magnesia (#72), P dopant on an O site (site 2 of 3), 1/24 substitution / r2SCAN meta-GGA / total magnetic moment per cell 1 μB
Fe-Ir-Zn-Ga compound FeIr₄ZnGa₂ (#123), neutral Zn vacancy defect, 32-atom simulation cell / HSE06 hybrid DFT / total magnetic moment per cell 17.87 μB / maximum local spin moment 3.671 μB
scheelite-type LuVO4 (I41/a), Gd substituting for Lu, 1 in 4 / r2SCAN meta-GGA / total magnetic moment per cell 7 μB / maximum local spin moment 6.751 μB
rubidium manganese chloride (Rb₂MnCl₆) (#225), I dopant on a Cl site, 1/24 substitution / HLE16 / total magnetic moment per cell 12 μB / maximum local spin moment 3.865 μB
TlSe-type InGaTe2 (I4/mcm), Nb substituting for Ga, 1 in 8 / r2SCAN meta-GGA (remark: doubtful: the moment doesn't fit the electron count, so bands are partly filled on this k-mesh) / total magnetic moment per cell 1.877 μB / maximum local spin moment 1.393 μB
trirutile O₆Ta₂V, Te dopant on a Ta site, 1/8 substitution / DFT-LDA (remark: not the ground state) / total magnetic moment per cell 11 μB / maximum local spin moment 2.126 μB
Ba₄SSe₃ (#166), neutral Ba vacancy defect (next to 3 S and 3 Se), 32-atom simulation cell / r2SCAN+rVV10 (remark: doubtful: the moment doesn't fit the electron count, so bands are partly filled on this k-mesh) / total magnetic moment per cell 1.895 μB / maximum local spin moment 0.281 μB
potassium thorium oxide (K₄ThO₄) (#12), neutral Th on the K site (4-fold site), 27-atom simulation cell / BEEF-vdW (remark: doubtful) / total magnetic moment per cell 0.333 μB / maximum local spin moment 0.034 μB